Computed values

| Crystal | Symmetry | Case | Theory | Remark | Result | measured |
|---|---|---|---|---|---|---|
| pristine Ir(111) | - | band of the skeletal bend at CH bonded to two C and Ir (mixed with the C-C stretch of CH3 bonded to C; the lower in wavenumber of 2 such; one mode per cell) at the reacting site after the step Pt(MeCp)Me3 → Pt(MeCp)Me2* + Me*, cell area 1.0 nm² | r2SCAN+rVV10 | not checked against measurements; other bonds also changed, which the equation doesn't show; the product may have lower forms | I_IR per cell (E ⊥ surface) 0.0 km/mol | - |
| the reactant complex of the gas-phase oxidative addition Mo(CH2CHCHCH2)2 + Si2H6 → Mo(CH2CHCHCH2)2(SiH3)2 | - | triplet | r2SCAN-D4//ωB97X-D3(BJ) | not checked against measurements | ΔH_298 with respect to the isolated reactants -48.2 kJ/mol | - |
| HfZrO4 | Pc | C on O's site next to interstitial H, on the O site with 2 Hf + 2 Zr neighbours at a mean 2.19 Å, net spin 1 μB at charge 0 and 0 μB at charge -1, in a metastable form at charge 0 | DD-r2SCAN | one charge is never the lowest (negative U); the host also self-traps holes; from an extrapolated curve; such barriers missed their lab check, and real ones can be far lower | classical hole trapping barrier from configuration-coordinate potential energy curves, defect charge -1 before capture 1.03 eV | - |
| perovskite BaZrO3 with 1 Ca for Zr and 1 O vacancy in 8 formula units | - | lowest arrangement found, stress-free, space group Pm, pseudocubic axes a ≤ b ≤ c, single domain at 0 K and fixed strain | DFT-LDA | not checked against measurements; the cell is polar, so this may be a frozen ferroelectric's response | large-signal ε_r (E ∥ a, ±1 MV/cm) 42.6; induced dipole moment per unit volume along a at 1 MV/cm (stiffer bias polarity) 3.65 μC/cm2; volumetric energy density on charging to 1 MV cm⁻¹ in the dielectrically stiffer sense along a 1.83 J/cm³; electric-field-induced polarisation at 1 MV/cm along the softer of the ±a directions 3.72 μC/cm2; a-axis stored energy density U at 1 MV/cm for the softer polarity 1.86 J/cm³ | - |
| amorphous oxide with a metal composition of In:Ga:Zn = 1:2:1 | - | O atom (bonded to 1 In, 1 Ga and 1 Zn at 1.81 to 2.19 Å), quenched, defect-free, sample ID 7 | LAK on r2SCAN geometries | such values missed their lab check; a learned potential made the glass | ¹⁷O NMR quadrupolar coupling parameter C_Q 4.92 MHz | - |
| alpha-Al₂O₃ | - | Cl-Hf pair (Cl(O)–Hf(Al)), charge +1, spin 1/2, about C1 symmetry, nucleus: Al with 5 O at 1.77 to 2.04 Å and 1 Cl at 2.13 Å, 4.06 Å from the atom with the most spin | HSE | - | ²⁷Al C_Q -6.07 MHz; EFG asymmetry parameter η 0.86; integrated spin magnetization in the atom's Voronoi volume 0.014 electrons; s-projected spin magnetization within the atom's PAW sphere 0.005 electrons; p-orbital spin population in the atom's PAW sphere 0.005 electrons; d-orbital spin population in the atom's PAW sphere 0.002 electrons | - |
| initially bare amorphous InGaZnO4, after replacing 7.7 O per nm² by S | - | 1.16 nm² cell | r2SCAN+rVV10 | a rebuilt layer, which a real surface needn't reach; one patch of a glass that a learned potential made; the slab may be too thin | vacuum level offset between the modified and unmodified surfaces (modified minus unmodified), referenced to the bulk-like region of the slab 0.55 eV | - |
| amorphous In-Ga-Zn oxide (In:Ga:Zn = 5:1:6) | - | O atom (bonded to 2 In, 1 Ga and 1 Zn; to 1 In, 1 Ga and 1 Zn without the defect; 3.23 Å from the defect) at interstitial H (charge +1; as a hydroxyl; nearest metals In at 2.6 Å, In at 2.7 Å, In at 2.7 Å, Zn at 2.9 Å and Ga at 2.9 Å) | r²SCAN | such values missed their lab check; a learned potential made the glass; includes a lasting rearrangement of the glass | ¹⁷O NMR quadrupolar coupling parameter C_Q -1.76 MHz; EFG asymmetry parameter η 0.72 | - |
| intermediate in the aqueous cleavage of the Ti-N bond of TiF3-NH2 (a cluster model of the oxidised surface of a nitride of Ti) by HO2⁻ (keeping its O-O bond) | - | 3 further explicit waters, etchant at 1 mol/L, a path on which the metal first binds the new group; at this point: with the bond whole and a new group other than water on the metal | B3LYP-D4/C-PCM | - | distance between the central Ti and the leaving N 2.230 Å | - |
| MgZnO₂ | Pmc2₁ | Co atom occupying a Zn lattice site (Co(Zn)), alloy with ordered site occupancies | HSE | - | shortest Co–O bond length, q = +1 1.86 Å; off-center distance of the Co dopant, charge state +1 0.03 Å; shortest Co–O bond length, q = 0 1.98 Å; off-center distance of the Co dopant, charge state 0 0.01 Å | - |
| Ti(C₆H₆)₂/(CH₃)₂NNH₂ thermal ALD of TiN (Ti(C₆H₆)₂ dosed first) on N/Ti-terminated TiN(100) | - | doses: 10 Pa for 2 s then 100 Pa for 10 s, with 5 s purges | a mean-field microkinetic model on optB88-vdW//rev-vdW-DF2 (worse than guessing on published processes) | this model missed its lab check; the model lacks some of a nitride's states, so a lack of growth may be false; growth from the precursor alone may be false; the model has no sink for the precursor's carbon, so any that stays limits growth; no growth of TiN; that may be false, as this functional puts deposition too far uphill | net growth per cycle (GPC) of N at 100 °C 0.00 atoms/nm²; net growth per cycle (GPC) of Ti at 100 °C 0.00 atoms/nm² | - |
| hydrogen interstitial (H_i) in the vicinity of the monolayer MoS₂/a-SiO₂ interface | - | z = 7.7 Å into a-SiO₂ (z = 0 at interface 2), nearest bonded atoms 1 O at q = +1 and 1 Si at q = -1 | HSE06+D3(BJ) | one site in one model; shallow levels aren't counted | stable charge state with the Fermi level at the VBM of monolayer MoS₂ 1 e; equilibrium charge state (E_F at the 1L-MoS₂ CBM) -1 e | - |
| Ni(tmeda)Cl2 adsorbed on Al/Ni-terminated NiAl(110) precovered with 11.0 H per nm² | - | 1.64 nm² cell, tmeda: tetramethylethylenediamine | rev-vdW-DF2 | - | shortest interfacial Cl–Al bond, adsorbate Cl to surface Al 2.32 Å; maximum Ni–N bond distance in the adsorbate 2.19 Å; maximum C–N bond distance in the adsorbate 1.48 Å; d(C–C) in the adsorbate 1.51 Å; intramolecular Ni–Cl bond length of the adsorbed species 2.40 Å | - |
| reaction Si2H6* → SiH3SiH2* + H* on Si-terminated MnP-type RhSi(011) (axes b < a < c) precovered with 4.4 CH2CHCH2 per nm² | - | surface cell area 1.58 nm² | harmonic transition-state theory on RPBE//rev-vdW-DF2 | an adsorbed state may be short-lived; the barrier may be too high, as the path starts above the reactants' lowest state; the layer rearranges into a higher form than its reference, and a lower one may exist; the saddle is mainly another motion than the bond's breaking; the reactant is unbound in this method, so this means little | log₁₀ of the forward rate constant k_f (s⁻¹) at 200 °C -12.9; log₁₀ of the forward rate constant k_f (s⁻¹) at 300 °C -8.9; log₁₀ of the forward rate constant k_f (s⁻¹) at 400 °C -6.0 | - |
| monoclinic HfO2 | P21/c | C on O's site next to Ti on Hf's site, charge +1, spin 1/2, on the O site with 3 Hf at a mean 2.08 Å, about C1 symmetry, nucleus: O with 2 Hf at 2.01 to 2.02 Å and 1 Ti at 2.23 Å, 2.59 Å from the atom with the most spin | HSE | this charge is never the stable one; the sign means little, as η is near 1 | ¹⁷O nuclear quadrupole coupling e²Qq/h 0.72 MHz; EFG asymmetry parameter η 0.96 | - |
| AlN | P6₃mc | N-site C at an a-type TED, Burgers vector 1/3⟨11-20⟩, line along [0001], glide plane (1-100), core structure: 4 ring, one defect per 10.0 Å of line | HSE06 on r2SCAN geometries | not checked against measurements | ground-state charge of the core-segregated defect with E_F at the middle of the band gap -1 e; equilibrium charge state q in the bulk for E_F = E_VBM + E_g/2 -1 e; charge transition level ε(+2/+1) at the dislocation core, relative to the bulk VBM 1.42 eV; charge transition level ε(+1/-1) at the dislocation core, relative to the bulk VBM 1.84 eV; charge transition level ε(+1/0) in the bulk, relative to the VBM 0.68 eV; charge transition level ε(0/-1) in the bulk, relative to the VBM 1.67 eV | - |
| polar o-phase (Pca21) Hf₀.₅Zr₀.₅O₂ (001) film with 6 layers of metal ions and vacuum on both sides | - | polarization parallel to c, Hf and Zr on alternate planes, 1×2 cell, 2 × (OH⁻ added at the polarization's positive face, H⁺ added at its negative face), 2 Nd substituting Hf and 1 O vacancy per 53 Å² cell, dopants in the outermost cation layer at the polarization's negative face | one-shot HSE06 on r2SCAN+rVV10 orbitals and geometries | not checked against measurements; sensitive to the arrangement of H; the k-mesh can miss a band edge; 4f levels left out | ionization potential of the positively poled surface 7.44 eV; IP (P⁻ surface) 6.09 eV; electron affinity of the positive polar surface 2.27 eV; electron affinity χ of the negatively poled surface 0.92 eV; theoretical band gap E_g (counting any surface states) 5.18 eV | - |
| non-crystalline In-Ga oxide of metal composition In:Ga = 1:2 | - | O atom (neighbours Ga at 1.96 Å (which has 6 O), Ga at 1.98 Å (5 O), In at 2.18 Å (6 O), In at 2.26 Å (5 O)), quenched sample no. 1, free of defects, convolved with a 1 eV broadening function, energies calibrated on the observed peak of ZnO | r2SCAN with half a core hole | not checked against measurements; a learned potential made the glass | O K-edge XAS peak cross-section (1st of 3 peaks) 0.94 Mb; σ_abs at O K-edge peak 2 of 3 0.98 Mb; absolute height of the 3rd of 3 oxygen K-edge absorption peaks 1.22 Mb | - |
| monoclinic ZrO₂ | P2₁/c | Sn atom occupying a Zr lattice site (Sn(Zr)), M_tot = 1 μ_B at q = +1, M_tot = 0 μ_B at q = 0 | HISS | the host also self-traps holes; from an extrapolated curve; such barriers missed their lab check, and real ones can be far lower | classical hole trapping barrier from configuration-coordinate potential energy curves, defect charge 0 before capture 0.06 eV; Marcus-theory energy barrier to hole capture, initial charge 0 0.06 eV | - |
| the reaction Ru(C6H6)(chd)* → Ru(cyclo[CCHCHCHCHCH])(chd)* + H* on Al-terminated RuAl(100) precovered with 1.9 CH3CH(CH2)CH3 per nm² | - | 1.61 nm² cell, chd: 1,3-cyclohexadiene | optB88-vdW//rev-vdW-DF2 | the same calculation in rev-vdW-DF2 missed its lab check on clean surfaces' barriers; the barrier may be too low, as DFT didn't follow the whole path | activation energy from the adsorbed reactant 0.50 eV | - |
| amorphous Ga2O3 | - | Ga atom (bonded to 6 O; 3.01 Å from the defect) at an O vacancy holding one H (charge -1; as H on metal; the missing O was bonded to 3 Ga; nearest metals Ga at 1.9 Å, Ga at 2.0 Å, Ga at 2.2 Å, Ga at 3.0 Å and Ga at 3.2 Å) | HSE06 on r2SCAN geometries | such values missed their lab check; a learned potential made the glass; metals trap two of the electrons | ⁷¹Ga NMR quadrupolar coupling parameter C_Q 14.4 MHz | - |
| Rh at the Σ5 symmetric tilt grain boundary on the (310) plane with [001] tilt axis in fcc Cu | - | one solute per 0.81 nm² of boundary area | r²SCAN | not checked against measurements | surface segregation energy from a substitutional site in bulk Cu, solute left at its as-cleaved site (negative if bound) 0.45 eV | - |
| (101) surface of α-cristobalite SiO₂ with 4.9 Q³ silanols/nm² | - | band of the Si-O stretch of O bonded to Hf and Si (mixed with the Hf-O stretch of O bonded to Hf and Si; one mode per cell) at the reacting site before the step O-Hf(OMe)3* + H2S → O-Hf(OMe)2(SH)* + MeOH (earlier: Hf(OMe)4 monomer binds at O-H and loses OMe as MeOH), cell area 1.6 nm² | rev-vdW-DF2 | - | average length of the bonds undergoing the stretching vibration 1.616 Å | - |
| layered hexagonal (held flat) AlN with Ca on 16.7% of the cation sites and Si on 16.7% of the cation sites | - | clamped to the wurtzite phase's (0001) plane at +3% biaxial strain, one quasi-random Al32Ca8Si8N48 cell | r2SCAN+rVV10 | - | N effective coordination number 3.4; mean bond length around N 1.879 Å | - |
| Al₂O₃ on InGa₃Zn₂O₈ (both amorphous) | - | Al atom (bonded to 4 O at 1.76 to 1.88 Å and 1 N at 1.98 Å; bonded to the added N; 3.2 Å into the amorphous Al2O3 from the interface) at an O vacancy with added N (charge +5; 5.0 Å into the amorphous Al2O3 from the interface) in a stack | HSE06 ΔSCF | atoms' shifts narrowly missed their lab check; one small model of the interface; includes a wider rearrangement of the stack; atoms move off their sites; the frozen core made Al's shifts 12% off in test molecules | change in the same atom's Al 2p binding energy on introducing the defect 1.15 eV | - |
| OH on Al/Co-terminated CoAl(110) with 13.2 preadsorbed O atoms/nm² | - | surface cell area 0.91 nm² | optB88-vdW//rev-vdW-DF2 | the same calculation in rev-vdW-DF2 missed its lab check on clean surfaces; the surface itself rearranges; the layer rearranges into a higher form than its reference, and a lower one may exist; an adsorbed state may be short-lived; may include a further rebuilding of the surface | energy of formation from H₂O(g) and H₂(g) -1.84 eV; adsorption energy relative to that on the clean surface (positive = destabilized) -0.91 eV | - |
| reaction Ni(tmeda)Cl2* → Ni(CH3N(CH2)CH2CH2N(CH3)CH3)Cl2* + H* on Ni/Si-terminated NiSi(111) precovered with 2.6 N(CH3)2 per nm² | - | 1.54 nm² cell, tmeda: tetramethylethylenediamine | harmonic transition-state theory on optB88-vdW//rev-vdW-DF2 | the same calculation in rev-vdW-DF2 missed its lab check on clean surfaces' barriers; the barrier may be too low, as DFT didn't follow the whole path; may be too fast, as any rise to the separated fragments isn't counted | log10(s_r) at 300 °C, with s_r the reactive sticking coefficient without blocking by the layer -4.6 | - |
| NbN | P-6m2 | bismuth impurity atoms dissolved, chemical potentials bounded by the elemental phases or spontaneous vacancy formation, competing compounds not considered | r²SCAN | this method missed its lab check; this route is in doubt | activation energy for N-vacancy-mediated diffusion at equilibrium under Nb-rich conditions, referenced to the most stable site 8.83 eV; activation energy for N-vacancy-mediated diffusion at equilibrium under N-rich conditions, referenced to the most stable site 16.80 eV | - |
| CH₂CCH₂ on NiSi₂(111) with Si termination and an Ni precoverage of 15.6 per nm² | - | surface cell area 1.15 nm² | r2SCAN+rVV10//rev-vdW-DF2 | the same calculation in rev-vdW-DF2 missed its lab check on clean surfaces | chemisorption or physisorption energy (negative if bound) -1.77 eV; adsorption energy relative to that on the clean surface (positive = destabilized) 0.55 eV | - |
| Hf₀.₂₅Zr₀.₇₅O₂ with the monoclinic P21/c structure, La acceptors on 6.25% of the cation sublattice, O-site vacancies (1.56%) providing charge compensation | - | fully relaxed, single Zr₂₃Hf₇La₂O₆₃ SQS | HSE | not checked against measurements | ⟨ε_∞⟩ 4.43 | - |
| (0001)-oriented wurtzite ZnO between short-circuited (110)-oriented WSi₂ electrodes | - | 8 cation-layer film, strained tetragonal WSi₂ commensurate with the film, abrupt interfaces, one polarization domain | r2SCAN+rVV10 | not checked against measurements | lower principal epitaxial strain of the electrode on the film (tensile positive) -5.8 %; max. principal electrode strain for lattice matching to the film (tensile > 0) -5.1 % | - |
| cubic GaP | - | Cr atom occupying a Ga lattice site (Cr(Ga)), most favourable atomic arrangement for each defect charge | DD-r2SCAN | not checked against measurements | (0/−) defect level above the top of the valence band 1.08 eV; shift per unit pressure of the (0/-1) defect level measured from the valence band edge, E_T − E_V 13 meV/GPa; d(E_C − E_T)/dp, 0/-1 level -31 meV/GPa | GaP (F-43m): defect level above the valence band = 1125 meV (for Cr, deep acceptor, Cr3+ (d3)) |